Calculated properties

| compound | symmetry | case | lab value | method | result |
|---|---|---|---|---|---|
| PbC$_{2}$Si$_{5}$ | Cm, no. 8 | - | - | r²SCAN | DOS within ~0.2 eV of E$_{F}$ 0.264 states/eV per atom |
| AgAlSTe | I2$_{1}$2$_{1}$2$_{1}$, no. 24 | - | - | LC-ωPBE | calculated band gap 6.5 eV |
| Pb2Ge2STe3 | R3m | +2.4% biaxial strain in the (0001) plane | - | r²SCAN | V/N 30 Å3/atom |
| chalcopyrite ZnSiAs$_{2}$ | - | - | band gap 1.7 eV (chalcopyrite, 298 K) | HSE | calculated band gap 1.8 eV |
| MgZn$_{4}$Se$_{3}$Te$_{2}$ | R3m, no. 160 | biaxially strained by +2% in the (0001) plane | - | r²SCAN | calculated band gap 1.2 eV |
| half-Heusler ZrPtPb | - | in the unit cell of ZrPtSn | - | HSEsol | calculated direct gap E$_{g}$,dir 2.096 eV |
| La$_{2}$Al$_{2}$Se$_{3}$S | Pm, no. 6 | - | - | vdW-DF-C09 | CBM effective mass 0.37 m₀ |
| PoS$_{2}$ | P$\bar{1}$, no. 2 | - | - | r2SCAN+D3(BJ) | maximum phonon frequency at Γ (simulation cell) 433.9 cm^-1 |
| RuSn$_{4}$P$_{4}$ | P1, no. 1 | - | - | r²SCAN | softest optical mode frequency at q = 0 (negative if unstable) 93.62 cm^-1 |
| Ca$_{3}$SeC$_{3}$ | P$\bar{6}$m2, no. 187 | - | - | HSE | calculated band gap 2.0 eV |
| FrAu$_{2}$CuSe$_{2}$ | C2/m, no. 12 | - | - | GGA-PBEsol | m$_{h}$* (harmonic average over directions) 0.416 m₀; isotropic shear modulus μ (Hill approximation) 7.08 GPa; aggregate Young's modulus Y (VRH) 18.38 GPa; Hill-averaged Poisson ratio 0.299; polycrystalline longitudinal elastic wave velocity v$_{l}$ 1.807 km/s |
| Li$_{2}$Mg$_{2}$TlGaO$_{6}$ | C2, no. 5 | - | - | LAK | CBM effective mass 0.35 m₀ |
| VCu$_{3}$ | Pm$\bar{3}$m, no. 221 | - | - | OFR2 | formation energy per atom 0.2 eV per atom |
| cubic Hf3N4 | I-43d | - | band gap 1.8 eV (cubic (c-Hf3N4)) | HSE | calculated direct gap E$_{g}$,dir 1.953 eV |
| HfTi$_{2}$Hg$_{3}$ | P4/mmm, no. 123 | - | - | PET-OMat-S (machine-learned potential) | isotropic shear modulus μ (Hill approximation) 29.86 GPa; aggregate Young's modulus Y (VRH) 81.94 GPa; stiffness matrix element C11 117.7 GPa; stiffness matrix element C12 99.57 GPa; stiffness matrix element C13 103.5 GPa; stiffness matrix element C33 113.6 GPa |
| InGa$_{6}$P$_{7}$ | Imm2, no. 44 | (001) in-plane biaxial strain of +2.4%, no out-of-plane cell relaxation | - | MACE-MPA-0 (machine-learned potential) | strain energy 13.05 meV atom⁻¹; avg. in-plane stress (+ = tension) 3.829 GPa |